Computed values

## wurtzite ZnO [P63mc], S on O's site next to a vacancy of O, charge +1, spin 1/2, about Cs symmetry, nucleus: Zn with 2 O at 1.93 Å and 1 S at 2.24 Å, with the most spin
r2SCAN on HSE06 geometries results
remark: this charge is never the stable one; the isotropic part lacks core polarization
⁶⁷Zn Fermi contact parameter a: 96.3 MHz
axial component (A∥ − A_iso)/2 of the ⁶⁷Zn hyperfine tensor: 8.02 MHz